DFT results

At the HSE06 hybrid DFT level, an Au2AgZn(10-10) slab (space group R-3m, rhombohedral) (t_film = 8.4 Å) shows a calculated band-gap energy of 0.0 eV. At the r²SCAN+D3(BJ)-ATM+SOC level, an Ag9Cu(110) slab (space group P4/m, tetragonal) (t_film = 13.5 Å) shows a WF of 4.0 eV. According to MS0, La2Zn4SnGe3 (space group P-4m2, tetragonal) has a D(E) averaged from about 0.4 eV below to about 0.4 eV above EF of 0.391 states/eV per atom. At the GGA-PBEsol level, the neutral point defect Vac_Co (site 2 of 4) in TaNbCo8Al2 (space group P3m1, trigonal) (supercell of 36 atoms) shows a D(E) averaged from about 0.4 eV below to about 0.4 eV above EF of 1.205 states/eV per atom, a spin polarisation in the vicinity of the Fermi level of -19.45 %, a total spin magnetic moment of the cell of 11.47 μB and a maximum local spin moment of 1.101 μB. At the r2SCAN meta-GGA level, the neutral point defect Vac_Ir in Sr2IrAuIn4 (space group Amm2, orthorhombic) (supercell of 32 atoms) shows a mean outward relaxation of the nearest neighbours around the defect of 0.022 Å and a maximum host-atom displacement Δr_max of 0.113 Å. According to HSE06 hybrid DFT, Pd3Al (space group I4/mcm) has a D(E) averaged from about 0.2 eV below to about 0.2 eV above EF of 0.299 states/eV per atom. At the r2SCAN meta-GGA level, the point defect Ga_Si in SiP2O7 (space group P21/c, monoclinic) (on 1 of 4 sublattice sites) shows an energy of substitution of 4.4 eV. At the r2SCAN meta-GGA level, the (11-20) surface of Mg2Pd4AuBi (space group R-3m) (9.1 Å film) shows a D(E) averaged from about 0.2 eV below to about 0.2 eV above EF of 0.381 states/eV per atom.